Simulation summary

mercury pyroantimonate pyrochlore, neutral v_Hg, relative to the pure elements, supercell of 44 atoms
functional: r²SCAN+D3(BJ)-ATM
remark: doubtful: a missing or small moment may come from starting with too little spin, or none
defect formation energy: 4.22 eV